{"compound": "W(110) (clean surface)", "system": "(cyclopentadienyl)tris(dimethylamido)hafnium adsorbed on a full inhibitor layer of 2,2,6,6-tetramethyl-3,5-heptanedione (enol) (bound by Hthd → C11H19O2* + ½ H2; 1.3 per nm²), less one molecule per cell,, simulation cell cross-section 1.48 nm²", "method": "transition-state theory on optB88-vdW//r2SCAN+rVV10", "remark": "not checked against measurements; with estimated vibrations", "Arrhenius activation energy Ea,des for desorption of the intact molecule, T = 250 °C [eV]": 2.36, "log10 of the rate constant for non-dissociative desorption in s⁻¹ at 150 °C": -4.1, "log10 of the rate constant for non-dissociative desorption in s⁻¹ at 250 °C": 1.3, "log10 of the rate constant for non-dissociative desorption in s⁻¹ at 350 °C": 4.9}
{"compound": "amorphous In-Ga-Zn oxide (In:Ga:Zn = 1:1:4)", "system": "Zn atom (bonded to 4 O; 3.56 Å from the defect) at an O vacancy holding one H (charge -1; as H on metal; the missing O was bonded to 1 Ga and 2 Zn; nearest metals Zn at 1.6 Å, Zn at 1.7 Å, Zn at 2.1 Å, Zn at 2.2 Å and Zn at 3.3 Å)", "method": "LAK on r2SCAN geometries", "remark": "such values missed their lab check; a learned potential made the glass; it may ionize in a larger cell; metals trap two of the electrons, and in HSE06 such forms are almost never as stable as charge +1; includes a lasting rearrangement of the glass", "nuclear quadrupole coupling constant C_Q of ⁶⁷Zn [MHz]": 14.2}
{"compound": "an isolated pair of neutral N and Ca atoms", "system": "lowest electronic state found, spin-unrestricted", "method": "scalar-relativistic CCSD(T)", "remark": "unlike r2SCAN's", "net unpaired electron count at an internuclear distance of 0.15 Å": 1, "net unpaired electron count at an internuclear distance of 0.2 Å": 1, "net unpaired electron count at an internuclear distance of 0.25 Å": 1}
{"compound": "Mo", "space_group": "Im-3m", "system": "interstitial B atom, B in its ground-state site, adjacent to 6 Mo, reference state: alpha-rhombohedral boron", "method": "RPBE on rescaled r2SCAN geometries", "remark": "the same calculation in r2SCAN missed its lab check on heats of solution", "solution energy without ZPE correction [eV]": 1.53}